Relaxed structures from a DFT study of In on P's site near the interface of pseudomorphic In0.5Ga0.5As on InP(001)

They can include metastable forms and reference structures, such as a clean host or a free molecule. Learned potentials proposed many of the starting structures, and made any amorphous part.

A periodic cell (As56Ga24In73P39, net moment 2 μB), relaxed in HSE06:
192
Lattice="11.8138 0 0 0 11.8138 0 0 0 35.5036" pbc="T T T"
As 4.37 1.56 0.76
As 10.276 1.56 0.76
As 1.525 4.336 0.758
As 7.431 4.336 0.766
As 4.369 7.466 0.76
As 10.277 7.466 0.761
As 1.522 10.241 0.77
As 7.432 10.243 0.758
Ga 8.857 2.949 2.235
Ga 2.95 2.95 2.233
In 5.902 5.905 2.203
In 11.81 5.903 2.201
Ga 2.95 8.855 2.237
Ga 8.856 8.857 2.233
In 5.904 11.811 2.201
In 11.807 11.812 2.204
As 1.594 1.459 3.681
As 7.501 1.457 3.681
As 4.305 4.444 3.681
As 10.213 4.444 3.681
As 1.594 7.363 3.682
As 7.501 7.365 3.681
As 4.307 10.351 3.681
As 10.211 10.35 3.682
In -0.001 2.953 5.133
In 5.906 2.953 5.132
In 5.906 8.86 5.133
In 11.812 8.86 5.133
Ga 2.952 -0.001 5.159
Ga 2.952 5.905 5.159
Ga 8.859 5.906 5.158
Ga 8.859 11.813 5.159
As 4.322 1.478 6.61
As 10.229 1.477 6.611
As 1.584 4.429 6.611
As 7.49 4.429 6.611
As 4.322 7.384 6.611
As 10.229 7.384 6.61
As 1.584 10.336 6.611
As 7.491 10.336 6.61
In 0.002 0.002 8.086
In 5.91 0.003 8.084
Ga 2.955 2.956 8.068
Ga 8.862 2.955 8.069
In 0.002 5.909 8.085
In 5.908 5.909 8.086
Ga 2.955 8.862 8.069
Ga 8.861 8.862 8.068
As 1.595 1.489 9.54
As 7.501 1.486 9.541
As 4.316 4.426 9.541
As 10.225 4.425 9.54
As 1.594 7.393 9.541
As 7.501 7.394 9.541
As 4.319 10.333 9.539
As 10.223 10.332 9.541
Ga 2.961 0.008 10.994
Ga 8.864 0.004 11
In 0.005 2.959 11.017
In 5.91 2.958 11.015
Ga 2.957 5.911 11
Ga 8.865 5.912 10.996
In 0.002 8.863 11.015
In 5.912 8.867 11.016
As 4.328 1.467 12.473
As 10.235 1.467 12.471
As 1.589 4.451 12.475
As 7.497 4.451 12.467
As 4.326 7.375 12.471
As 10.233 7.371 12.473
As 1.591 10.36 12.461
As 7.496 10.357 12.475
Ga 2.961 2.961 13.912
Ga 8.867 2.962 13.905
Ga 2.957 8.874 13.902
Ga 8.867 8.865 13.912
In 0.013 0.006 13.961
In 5.914 0.008 13.973
In 0.005 5.913 13.973
In 5.915 5.915 13.964
As 1.606 1.511 15.402
As 7.517 1.518 15.4
As 4.319 4.412 15.401
As 10.22 4.403 15.404
As 1.601 7.436 15.394
As 7.508 7.42 15.404
As 4.311 10.316 15.401
As 10.236 10.31 15.394
Ga 2.962 0.009 16.842
Ga 8.887 0.009 16.819
Ga 2.962 5.935 16.819
Ga 8.865 5.912 16.837
In 0.004 2.951 16.9
In 5.918 2.965 16.9
In 0.008 8.87 16.913
In 5.904 8.866 16.9
As 4.38 1.396 18.322
As 10.293 1.375 18.333
As 7.454 4.534 18.332
As 1.544 4.551 18.286
As 4.361 7.307 18.333
As 10.277 7.294 18.328
As 1.548 10.442 18.337
As 7.467 10.441 18.287
In 2.963 3.002 19.843
In 5.952 0.013 19.892
In 8.877 2.954 19.877
In 0.007 5.897 19.915
In 5.907 5.924 19.924
In 2.96 8.885 19.912
In 8.848 8.87 19.867
In 0.024 0.006 19.958
P 1.504 1.559 21.342
P 4.496 10.349 21.345
P 7.393 1.508 21.378
P 4.444 4.424 21.377
P 10.352 4.409 21.382
P 1.462 7.394 21.38
P 7.379 7.413 21.382
P 10.33 10.308 21.378
In 3.083 0.132 22.79
In 2.945 5.902 22.841
In 8.829 5.874 22.827
In 8.854 11.806 22.841
In 0.021 2.955 22.873
In 5.943 2.991 22.866
In 11.667 8.716 22.881
In 5.909 8.88 22.873
P 10.302 1.501 24.33
P 4.505 1.55 24.346
P 1.483 4.437 24.349
P 4.456 7.346 24.33
P 7.388 10.345 24.349
In 1.514 10.378 24.305
P 7.392 4.441 24.351
P 10.243 7.287 24.381
In 5.905 0.006 25.814
In 2.96 2.952 25.813
In 8.838 2.962 25.84
In 5.915 5.885 25.84
In 11.801 5.878 25.831
In 8.832 8.847 25.831
In 11.646 0.1 25.972
In 3.051 8.692 25.971
P 1.476 1.5 27.327
P 7.375 1.467 27.314
P 4.421 4.424 27.314
P 10.33 4.415 27.321
P 7.366 7.376 27.321
P 4.453 10.338 27.327
P 1.448 7.314 27.366
P 10.27 10.311 27.365
In 5.899 2.945 28.785
In 11.807 2.962 28.814
In 2.95 5.86 28.831
In 8.853 5.9 28.791
In 5.915 8.854 28.814
In 11.806 8.852 28.801
In 2.942 11.803 28.787
In 8.814 11.81 28.831
P 4.415 1.475 30.259
P 10.323 1.476 30.268
P 1.472 4.404 30.305
P 7.38 4.415 30.26
P 4.417 7.382 30.267
P 10.321 7.381 30.269
P 1.475 10.324 30.262
P 7.369 10.32 30.305
In 5.884 0 31.736
In 5.903 5.899 31.721
In 11.802 5.907 31.734
In 11.806 11.807 31.721
In 2.953 2.931 31.774
In 8.852 2.95 31.758
In 8.86 8.849 31.772
In 2.946 8.854 31.758
P 1.463 1.44 33.219
P 7.37 1.453 33.212
P 4.433 4.444 33.213
P 10.332 4.445 33.216
P 1.465 7.361 33.215
P 7.371 7.352 33.216
P 4.42 10.351 33.219
P 10.341 10.353 33.216
In 5.902 2.949 34.667
In 11.806 2.946 34.663
In 2.948 5.9 34.71
In 8.851 5.899 34.717
In 5.899 8.854 34.663
In 11.809 8.856 34.669
In 2.942 11.803 34.722
In 8.853 11.809 34.71

A periodic cell (As56Ga24In73P39), relaxed in HSE06:
192
Lattice="11.8138 0 0 0 11.8138 0 0 0 35.5036" pbc="T T T"
As 4.378 1.562 0.765
As 10.286 1.562 0.771
As 1.533 4.339 0.764
As 7.44 4.338 0.776
As 4.377 7.471 0.771
As 10.285 7.469 0.765
As 1.533 10.245 0.78
As 7.44 10.246 0.763
Ga 8.864 2.95 2.244
Ga 2.956 2.951 2.238
In 0.002 5.904 2.206
In 5.907 5.906 2.21
Ga 2.957 8.857 2.247
Ga 8.862 8.858 2.238
In 0.001 11.812 2.213
In 5.909 11.811 2.206
As 1.601 1.46 3.685
As 7.505 1.458 3.685
As 4.309 4.444 3.684
As 10.219 4.445 3.685
As 1.598 7.364 3.686
As 7.506 7.367 3.684
As 4.312 10.353 3.686
As 10.216 10.35 3.685
In 0.002 2.952 5.136
In 5.908 2.952 5.135
In 0.001 8.858 5.136
In 5.909 8.859 5.136
Ga 2.956 0 5.163
Ga 2.954 5.905 5.162
Ga 8.862 5.906 5.162
Ga 8.861 11.812 5.162
As 4.324 1.478 6.612
As 10.23 1.477 6.61
As 1.585 4.429 6.61
As 7.492 4.429 6.611
As 4.323 7.384 6.61
As 10.229 7.384 6.612
As 1.585 10.336 6.611
As 7.492 10.336 6.61
In 0 0 8.085
In 5.909 0 8.084
Ga 2.954 2.955 8.067
Ga 8.861 2.953 8.068
In 0 5.906 8.084
In 5.907 5.907 8.085
Ga 2.954 8.86 8.068
Ga 8.859 8.861 8.068
As 1.591 1.488 9.536
As 7.5 1.484 9.538
As 4.313 4.425 9.538
As 10.222 4.423 9.537
As 1.591 7.391 9.537
As 7.497 7.394 9.537
As 4.316 10.331 9.536
As 10.219 10.331 9.537
Ga 2.955 0.005 10.988
Ga 8.86 0 10.997
In 0.001 2.955 11.014
In 5.905 2.954 11.009
Ga 2.951 5.909 10.996
Ga 8.86 5.909 10.99
In 5.906 8.863 11.014
In 11.809 8.858 11.007
As 1.582 10.357 12.448
As 4.322 1.464 12.464
As 10.23 1.461 12.466
As 1.583 4.448 12.47
As 7.49 4.448 12.457
As 4.317 7.374 12.466
As 10.226 7.368 12.465
As 7.49 10.354 12.47
Ga 2.955 2.956 13.904
Ga 8.857 2.958 13.893
Ga 2.942 8.873 13.892
Ga 8.859 8.859 13.904
In 5.905 0.005 13.965
In 5.907 5.909 13.954
In 11.809 5.91 13.966
In 0.007 11.81 13.955
As 1.602 1.501 15.39
As 7.506 1.517 15.388
As 4.312 4.407 15.39
As 10.208 4.398 15.391
As 1.587 7.435 15.386
As 7.498 7.413 15.393
As 4.292 10.317 15.387
As 10.228 10.302 15.387
Ga 2.954 0.009 16.842
Ga 8.874 0.004 16.801
Ga 2.951 5.931 16.802
Ga 8.851 5.903 16.826
In 11.806 2.939 16.877
In 5.91 2.963 16.893
In 5.88 8.858 16.874
In 11.806 8.859 16.914
As 4.376 1.401 18.323
As 10.275 1.375 18.312
As 1.531 4.54 18.255
As 7.443 4.529 18.332
As 4.354 7.295 18.316
As 10.254 7.276 18.321
As 1.537 10.436 18.328
As 7.436 10.439 18.251
In 2.961 3.024 19.831
In 8.789 8.852 19.829
In 5.96 0.016 19.885
In 11.812 0.001 19.934
In 8.867 2.945 19.875
In 5.892 5.919 19.924
In 11.801 5.86 19.892
In 2.946 8.866 19.893
P 1.488 1.573 21.297
P 1.435 7.361 21.325
P 4.495 10.342 21.312
P 10.267 10.296 21.298
P 7.397 1.505 21.394
P 4.43 4.439 21.397
P 10.337 4.388 21.393
P 7.348 7.407 21.394
In 3.052 0.125 22.719
In 2.922 5.942 22.844
In 8.821 5.873 22.832
In 11.673 8.77 22.78
In 8.873 11.782 22.834
In 0.033 2.939 22.872
In 5.934 2.991 22.873
In 5.875 8.888 22.88
In 1.501 10.332 24.186
P 4.481 1.524 24.32
P 1.482 4.441 24.345
P 10.267 7.312 24.326
P 7.385 10.343 24.345
P 10.426 1.375 24.36
P 7.386 4.438 24.369
P 4.326 7.477 24.382
In 5.908 0.017 25.801
In 8.892 2.922 25.821
In 2.977 2.961 25.791
In 5.869 5.942 25.822
In 11.797 5.905 25.802
In 8.846 8.833 25.795
In 11.761 0.04 26.144
In 2.946 8.876 26.135
P 7.394 1.466 27.303
P 4.428 4.433 27.305
P 10.349 4.417 27.303
P 7.375 7.382 27.308
P 1.536 1.538 27.384
P 1.432 7.304 27.397
P 10.268 10.271 27.39
P 4.517 10.383 27.403
In 2.985 0.014 28.847
In 8.819 0 28.836
In 0 2.989 28.833
In 5.92 2.957 28.773
In 2.963 5.858 28.838
In 8.856 5.892 28.774
In 5.956 8.848 28.841
In 11.799 8.826 28.846
P 4.454 1.507 30.291
P 10.334 1.48 30.268
P 1.486 4.413 30.325
P 7.392 4.418 30.261
P 4.431 7.382 30.273
P 10.309 7.36 30.292
P 1.485 10.326 30.27
P 7.397 10.323 30.329
In 5.914 5.899 31.728
In 0.003 11.81 31.728
In 5.905 0.005 31.755
In 2.966 2.942 31.796
In 8.861 2.951 31.762
In 11.808 5.906 31.754
In 8.873 8.846 31.798
In 2.958 8.854 31.765
P 1.473 1.442 33.227
P 7.387 1.458 33.227
P 10.338 4.441 33.227
P 4.446 4.453 33.229
P 1.475 7.365 33.224
P 7.376 7.35 33.229
P 4.431 10.353 33.225
P 10.356 10.356 33.228
In 0.002 2.946 34.673
In 5.914 2.953 34.678
In 2.958 5.907 34.722
In 8.86 5.898 34.727
In 0.01 8.86 34.681
In 5.906 8.856 34.673
In 2.952 11.804 34.729
In 8.867 11.811 34.722

A periodic cell (As56Ga24In73P39, charge -1, net moment 1 μB), relaxed in HSE06:
192
Lattice="11.8138 0 0 0 11.8138 0 0 0 35.5036" pbc="T T T"
As 4.376 1.564 0.762
As 10.284 1.565 0.765
As 1.532 4.34 0.759
As 7.438 4.34 0.772
As 4.376 7.473 0.765
As 10.284 7.472 0.762
As 1.532 10.247 0.779
As 7.439 10.247 0.759
In 11.812 0.002 2.205
Ga 2.954 2.953 2.231
Ga 8.862 2.952 2.237
In 0.001 5.906 2.197
In 5.906 5.908 2.202
Ga 2.956 8.858 2.24
Ga 8.861 8.86 2.231
In 5.908 11.812 2.197
As 1.599 1.462 3.683
As 7.504 1.458 3.682
As 4.309 4.446 3.681
As 10.218 4.447 3.682
As 1.597 7.364 3.683
As 7.505 7.368 3.682
As 4.312 10.354 3.683
As 10.215 10.352 3.682
In 0.001 2.953 5.132
In 5.907 2.953 5.131
In 0 8.86 5.132
In 5.908 8.86 5.132
Ga 2.955 0.001 5.158
Ga 8.86 -0.001 5.158
Ga 2.953 5.906 5.158
Ga 8.861 5.907 5.158
As 4.323 1.478 6.609
As 10.229 1.477 6.609
As 1.585 4.429 6.609
As 7.491 4.429 6.609
As 4.323 7.384 6.609
As 10.229 7.385 6.609
As 1.584 10.336 6.609
As 7.491 10.336 6.609
In 0 0 8.085
In 5.908 0 8.083
Ga 2.953 2.955 8.067
Ga 8.861 2.953 8.068
In 0 5.906 8.083
In 5.907 5.907 8.085
Ga 2.954 8.86 8.068
Ga 8.859 8.861 8.067
As 1.591 1.488 9.535
As 7.499 1.484 9.537
As 4.313 4.424 9.538
As 10.223 4.422 9.537
As 1.592 7.39 9.536
As 7.498 7.394 9.537
As 4.317 10.33 9.535
As 10.219 10.33 9.537
Ga 2.956 0.004 10.99
Ga 8.86 0 10.999
In 0.001 2.955 11.018
In 5.905 2.953 11.013
Ga 2.952 5.908 10.999
Ga 8.861 5.908 10.993
In 5.907 8.862 11.018
In 11.81 8.857 11.011
As 1.583 10.356 12.448
As 4.322 1.461 12.465
As 10.23 1.46 12.467
As 1.584 4.448 12.472
As 7.491 4.448 12.457
As 4.319 7.371 12.467
As 10.227 7.366 12.466
As 7.491 10.354 12.472
Ga 2.955 2.953 13.91
Ga 8.857 2.958 13.9
Ga 2.944 8.871 13.897
Ga 8.861 8.858 13.91
In 5.905 0.003 13.974
In 5.909 5.907 13.961
In 11.811 5.909 13.974
In 0.007 11.808 13.96
As 1.601 1.498 15.392
As 7.506 1.517 15.39
As 4.314 4.402 15.391
As 10.209 4.396 15.393
As 1.59 7.434 15.388
As 7.5 7.413 15.394
As 4.293 10.312 15.39
As 10.23 10.3 15.389
Ga 8.875 0.004 16.81
Ga 2.954 5.926 16.81
Ga 8.855 5.904 16.835
Ga 2.951 0.002 16.851
In 11.806 2.935 16.888
In 5.908 2.958 16.906
In 5.884 8.855 16.887
In 11.812 8.862 16.924
As 4.372 1.392 18.325
As 10.275 1.372 18.318
As 1.534 4.534 18.256
As 7.445 4.527 18.331
As 4.356 7.291 18.319
As 10.26 7.279 18.323
As 1.539 10.435 18.34
As 7.44 10.438 18.255
In 2.951 3.009 19.845
In 8.805 8.863 19.846
In 5.952 0.003 19.896
In 8.866 2.945 19.888
In 5.896 5.915 19.935
In 11.811 5.864 19.899
In 2.951 8.859 19.913
In 11.81 0 19.957
P 1.482 1.568 21.317
P 1.445 7.351 21.333
P 4.496 10.333 21.325
P 10.276 10.297 21.322
P 7.386 1.5 21.387
P 4.432 4.423 21.388
P 10.339 4.398 21.386
P 7.362 7.406 21.386
In 3.017 0.079 22.757
In 8.832 5.883 22.844
In 11.728 8.795 22.814
In 8.871 11.8 22.849
In 0.011 2.941 22.885
In 5.926 2.978 22.885
In 2.938 5.926 22.853
In 5.887 8.872 22.889
P 4.469 1.514 24.325
P 1.481 4.437 24.348
P 10.279 7.324 24.329
In 1.487 10.347 24.294
P 7.386 10.343 24.348
P 10.343 1.457 24.364
P 7.387 4.437 24.357
P 4.409 7.391 24.372
In 5.898 0.008 25.811
In 2.964 2.947 25.808
In 8.862 2.951 25.827
In 5.902 5.91 25.828
In 11.805 5.913 25.812
In 8.863 8.848 25.81
In 11.766 0.045 26.009
In 2.986 8.831 26.01
P 7.383 1.471 27.31
P 4.428 4.428 27.311
P 10.343 4.428 27.311
P 7.382 7.384 27.312
P 1.494 1.54 27.377
P 1.461 7.314 27.38
P 10.273 10.316 27.376
P 4.503 10.352 27.383
In 2.967 0.008 28.796
In 0.002 2.994 28.825
In 5.908 2.952 28.775
In 2.954 5.862 28.827
In 8.861 5.904 28.776
In 11.805 8.846 28.794
In 5.952 8.858 28.828
In 8.819 11.811 28.825
P 4.435 1.492 30.279
P 10.328 1.487 30.267
P 1.483 4.42 30.33
P 7.39 4.421 30.26
P 4.431 7.383 30.269
P 10.324 7.38 30.279
P 1.482 10.328 30.258
P 7.392 10.328 30.331
In 5.896 0.005 31.741
In 5.911 5.902 31.717
In 11.808 5.918 31.741
In 2.955 8.858 31.745
In 0.001 11.812 31.709
In 2.962 2.938 31.78
In 8.859 2.954 31.753
In 8.876 8.852 31.781
P 1.468 1.442 33.224
P 7.38 1.46 33.222
P 10.338 4.449 33.222
P 4.443 4.452 33.223
P 1.475 7.372 33.223
P 7.378 7.354 33.223
P 4.426 10.354 33.223
P 10.356 10.361 33.224
In 8.864 0 34.709
In 0 2.95 34.66
In 5.911 2.955 34.668
In 2.956 5.908 34.709
In 8.858 5.902 34.717
In 0.008 8.865 34.671
In 5.905 8.857 34.66
In 2.948 11.805 34.719

A periodic cell (As56Ga24In73P39, charge -2), relaxed in HSE06:
192
Lattice="11.8138 0 0 0 11.8138 0 0 0 35.5036" pbc="T T T"
As 4.373 1.565 0.763
As 10.281 1.568 0.763
As 1.531 4.341 0.757
As 7.437 4.341 0.773
As 4.376 7.473 0.763
As 10.283 7.474 0.763
As 1.531 10.248 0.784
As 7.438 10.248 0.757
In 5.907 -0.001 2.192
In 11.809 0.005 2.201
Ga 2.952 2.954 2.228
Ga 8.861 2.953 2.234
In 0.001 5.907 2.192
In 5.905 5.909 2.198
Ga 2.957 8.857 2.237
Ga 8.86 8.861 2.228
As 1.597 1.462 3.683
As 7.503 1.458 3.682
As 4.308 4.447 3.682
As 10.218 4.448 3.683
As 1.597 7.364 3.683
As 7.505 7.368 3.682
As 4.312 10.355 3.684
As 10.214 10.354 3.683
In 0 2.955 5.131
In 5.907 2.954 5.129
In 0 8.861 5.13
In 5.908 8.861 5.132
Ga 2.954 0.001 5.157
Ga 8.859 0 5.157
Ga 2.953 5.906 5.158
Ga 8.861 5.908 5.157
As 4.323 1.479 6.61
As 10.229 1.478 6.61
As 1.584 4.43 6.61
As 7.491 4.429 6.61
As 4.323 7.384 6.61
As 10.229 7.385 6.61
As 1.584 10.336 6.61
As 7.491 10.336 6.61
In 0 0 8.087
In 5.908 0.001 8.085
Ga 2.953 2.955 8.068
Ga 8.861 2.953 8.069
In 0 5.907 8.085
In 5.907 5.907 8.087
Ga 2.954 8.86 8.069
Ga 8.86 8.861 8.068
As 1.592 1.488 9.537
As 7.499 1.484 9.539
As 4.314 4.423 9.539
As 10.224 4.422 9.538
As 1.592 7.39 9.538
As 7.498 7.394 9.538
As 4.318 10.329 9.536
As 10.22 10.329 9.538
Ga 2.957 0.003 10.993
Ga 8.86 0 11.003
In 0.001 2.955 11.023
In 5.905 2.952 11.018
Ga 2.953 5.907 11.003
Ga 8.862 5.908 10.996
In 5.908 8.862 11.023
In 11.81 8.857 11.015
As 1.585 10.355 12.449
As 4.323 1.458 12.467
As 10.231 1.459 12.469
As 1.585 4.447 12.474
As 7.492 4.448 12.458
As 4.321 7.369 12.469
As 10.229 7.364 12.468
As 7.492 10.354 12.474
Ga 2.956 2.95 13.917
Ga 8.858 2.958 13.906
Ga 2.946 8.87 13.902
Ga 8.863 8.858 13.917
In 5.905 0.001 13.983
In -0.001 5.908 13.983
In 5.911 5.905 13.97
In 0.009 11.807 13.966
As 1.601 1.496 15.394
As 7.506 1.518 15.393
As 4.317 4.398 15.393
As 10.211 4.394 15.396
As 1.593 7.435 15.391
As 7.502 7.413 15.397
As 4.294 10.307 15.394
As 10.234 10.299 15.391
Ga 8.877 0.004 16.818
Ga 2.957 5.923 16.818
Ga 8.859 5.905 16.845
In 11.806 2.932 16.899
In 5.907 2.954 16.919
In 0.004 8.864 16.936
In 5.886 8.853 16.899
Ga 2.949 11.81 16.86
As 4.368 1.384 18.329
As 10.275 1.37 18.324
As 1.537 4.531 18.256
As 7.447 4.526 18.332
As 4.359 7.286 18.323
As 10.266 7.282 18.326
As 7.445 10.438 18.255
As 1.541 10.434 18.353
In 8.865 2.946 19.903
In 2.941 2.997 19.858
In 0.007 5.867 19.908
In 5.9 5.91 19.949
In 2.956 8.852 19.933
In 8.818 8.872 19.859
In 5.947 11.806 19.907
In 11.808 0.001 19.98
P 1.478 1.564 21.333
P 1.453 7.345 21.343
P 4.501 10.323 21.335
P 10.281 10.298 21.342
P 7.376 1.498 21.384
P 4.434 4.407 21.382
P 10.342 4.407 21.382
P 7.377 7.405 21.381
In 2.989 0.038 22.789
In 11.772 8.821 22.848
In 8.868 0 22.864
In 11.809 2.943 22.9
In 5.919 2.967 22.901
In 2.953 5.915 22.863
In 8.844 5.892 22.86
In 5.896 8.856 22.899
P 4.457 1.503 24.334
P 7.388 4.437 24.349
P 10.291 7.337 24.337
P 10.271 1.527 24.363
P 1.48 4.436 24.353
P 4.482 7.316 24.362
P 7.386 10.343 24.353
In 1.486 10.352 24.375
In 2.949 2.933 25.825
In 8.833 2.979 25.84
In 0.002 5.925 25.826
In 5.931 5.881 25.841
In 8.877 8.863 25.826
In 5.885 11.81 25.826
In 11.753 0.063 25.88
In 3.014 8.801 25.875
P 7.373 1.473 27.319
P 4.426 4.422 27.319
P 10.34 4.438 27.32
P 7.389 7.387 27.32
P 1.453 1.538 27.369
P 1.495 7.326 27.364
P 4.491 10.316 27.368
P 10.278 10.358 27.365
In 2.951 -0.001 28.746
In 0.001 8.862 28.744
In 5.897 2.945 28.779
In 0.008 2.999 28.823
In 2.944 5.865 28.82
In 8.867 5.915 28.78
In 5.95 8.869 28.822
In 8.816 11.805 28.821
P 1.481 10.33 30.249
P 4.416 1.477 30.271
P 10.323 1.492 30.27
P 1.481 4.425 30.343
P 7.388 4.423 30.262
P 4.432 7.383 30.269
P 10.339 7.4 30.27
P 7.389 10.33 30.343
In 0 0 31.692
In 5.885 0.006 31.732
In 8.856 2.957 31.747
In 5.909 5.904 31.71
In 11.807 5.93 31.733
In 2.952 8.861 31.728
In 2.958 2.933 31.77
In 8.881 8.855 31.771
P 1.464 1.439 33.225
P 7.374 1.461 33.222
P 4.442 4.449 33.222
P 10.336 4.456 33.222
P 1.476 7.379 33.226
P 7.38 7.356 33.222
P 4.419 10.354 33.225
P 10.359 10.365 33.226
In 8.861 0.003 34.699
In 5.91 2.957 34.664
In 11.811 2.953 34.65
In 2.955 5.909 34.699
In 8.857 5.904 34.712
In 0.009 8.87 34.667
In 5.905 8.859 34.651
In 2.944 11.805 34.715
